Computed values

r2SCAN+rVV10 predicts that a single Mo adatom on Ag(111) (remark: this method missed its lab check on metal adatoms) has an adsorption energy from the free atom (negative if bound) of -1.944 eV.
transition-state theory on rev-vdW-DF2//r2SCAN+rVV10 predicts that the reaction OH* + BuSH → SBu* + H2O (BuSH = butanethiol) on β-Si3N4(0001) with 6.0 OH and 6.0 NH per nm² (1.50 nm² cell, gas at 10 Pa) (remark: this method missed its lab check on sticking probabilities; the slab has a lower form) has a Arrhenius activation energy of the reaction from the adsorbed state (250 °C) of 2.26 eV, a log10 of the rate constant of the reaction from the adsorbed state in s⁻¹ (250 °C) of -10.7, a log10 of the reverse rate constant in s⁻¹ (250 °C) of -1.4 and a log10 of the reaction probability per collision (250 °C) of -23.6.
PBE0-D3(BJ)//ωB97X-D3(BJ) gives the gas-phase dissociation TiCl(OEt) → TiCl + OEt (remark: not checked against measurements; a structure keeps a stray imaginary mode) a bond dissociation energy at 0 K of 4.61 eV.
HSE06 ΔSCF on r2SCAN+rVV10 geometries gives a C atom (bonded to 3 H and O; one of 4 alike) of intact adsorbed Hf(OMe)4 on OH/H-terminated Si(100)-(2×1) (one of each per dimer, all OH on the same side of the dimer row) (0.85 nm⁻² coverage) (remark: its lab check passed, but had no case like this) a core-level C 1s binding energy (from the vacuum level of the adsorbate-free surface, calibrated to one measured line) of 290.86 eV.
r2SCAN ΔSCF on r2SCAN+rVV10 geometries gives a surface Zn atom (bonded to 4 O; 1.0 Å below the adsorbate-free surface's top heavy atom; one of 2 alike) beside intact adsorbed SiF4 on amorphous InGaZnO4 with 6.9 OH groups/nm² (0.86 nm⁻² coverage) (remark: its lab check passed, but had no case like this; one small patch, and a learned potential made the glass; the surface is metastable, as it has a lower form; a bond of the surface opens) a core-level Zn 2p3/2 binding-energy shift (relative to the substrate's own line) of 0.48 eV, an initial-state part of the Zn 2p3/2 shift (relative to the substrate's own line) of 0.01 eV and a final-state (screening) part of the Zn 2p3/2 shift (relative to the substrate's own line) of 0.47 eV.
r2SCAN+rVV10 predicts that a free-standing TiO2(001) thin film (rutile, P42/mnm, 7 cation layers) (no adsorbates) (remark: not checked against measurements) has a surface stress along the cell's 4.58 Å edge (positive if tensile) of 1.36 N/m, a surface stress perpendicular to the cell's 4.58 Å edge (positive if tensile) of 1.36 N/m and a magnitude of the shear surface stress along the cell's 4.58 Å edge of 3.10 N/m.
RPBE//r2SCAN+rVV10 predicts that the removal of one surface atom as H2O(g) on 1.9 HF/nm² adsorbed on hydroxylated monoclinic HfO2(001) with an initial bridging-OH coverage of 7.6 nm⁻² (periodic surface cell, 1.05 nm² in area) (remark: not checked against measurements; an upper bound) has a removal energy (at the easiest site found, with any ligands taken from the surface) of 0.48 eV.
r2SCAN+rVV10 with HSE06 band edges predicts that the phosphorus interstitial in h-BN (remark: a lower state may be missing; a further charge may be stable) has a highest stable charge of 3 e and a lowest stable charge of -2 e.
ωB97M-V/SMD//B3LYP-D4 gives the third transition state in the aqueous cleavage of the Si-Si bond of SiH(OSiH3)(SiH3)-SiH3 (a cluster model of silicon's native oxide) by OH⁻ (3 further explicit waters, etchant at 1 mol/L, associative path; at this point: H transfer) an intrinsic atomic orbital charge on the central Si of 1.18 e and an intrinsic atomic orbital charge on the leaving Si of -0.04 e.
HSE06 predicts that near-interfacial nitrogen vacancy in the Si4O5N2/Si(001) system (3-coordinated site (all Si) in amorphous Si4O5N2, 1.7 Å away from interface 1) (remark: one site in one model; a lower state of another sort isn't counted; not converged with the cell's size; this method missed its lab check) has an effective correlation energy U (charge 0) of -0.97 eV.
r2SCAN+rVV10 predicts that (cyclopentadienyl)trimethoxohafnium adsorbed on a full inhibitor layer of butanethiol (bound by BuSH → C4H9S* + ½ H2; 5.7 per nm²) on bare Ru(0001) (1.57 nm² cell) has a shortest distance from the molecule's Hf to an inhibitor's H of 3.36 Å, a height of the precursor's Hf above the undisturbed layer's top heavy atom of 2.9 Å and a net Bader charge of the adsorbed molecule of 0.00 e.
r2SCAN-D4//PBE0-D3(BJ) gives the gas-phase reaction Bi(SiMe3)3 → Bi(SiMe3)2 + SiMe3 (remark: not checked against measurements) a bond dissociation enthalpy at 298 K of 216.8 kJ/mol.